[DFT-PBE] NiWN2 in #63: formation enthalpy = -0.1 eV per atom
[DFT (r2SCAN)] ScMg3Cu4 in Im-3m: atomic volume = 16 Å^3/atom
[DFT (r2SCAN)] CaMnPF in #129: magnetization M = 0.0 μ_B/atom
[r²SCANh] ZnAl4TcS8 in #31: Eg (r2SCANh) = 1.20 eV, Eg,dir − Eg (r2SCANh) = 0.00 eV
[DFT (r2SCAN)] GdScTa2B6 in #6: compression modulus = 195 GPa
[HSEsol] RbAgPdCl6 in #146: atomic volume = 26 Å^3/atom
[PBEsol+DMFT at 1200 K, paramagnetic] tetragonal MnV2O4 in #141, double counting: following, kelvin: 1200: Eg (DMFT, paramagnetic) = 0.6 eV, max. long-lived local moment mz (DMFT, PM phase) = 4.8 μ_B, largest equal-time local moment ⟨m_z²⟩^(1/2) from dynamical mean-field theory (DMFT) = 4.83 μ_B
[r²SCAN+rVV10] Ca(H2SO4)(SO4)·H2O in #2: formation enthalpy = -1.6 eV per atom